rhombohedral BiCdO$_{3}$ (bismuth cadmium oxide) (space group R3) (wavelength: 430, thickness: 400, diameter: 20, bias: 0.8, gap: G0W0, bands: semilocal) was studied in AMSET (on r2SCAN's bands), where its μ$_{e}$ in the photodiode equals 29.3 cm²/Vs and its μ$_{p}$ in the photodiode equals 7.2 cm²/Vs. tetragonal Nd$_{7}$ThB$_{48}$ (neodymium thorium boride) (space group I4/mmm) was studied in r2SCAN meta-GGA, where its optical transmission window width above the lowest-energy plasmon equals 0.00 eV, its hyperbolic bandwidth equals 0.00 eV, its CIE 1976 a,b chroma equals 27, its CIE 1976 lightness (L*) equals 45, its redness (a*) equals 15 and its colour coordinate b* equals -22.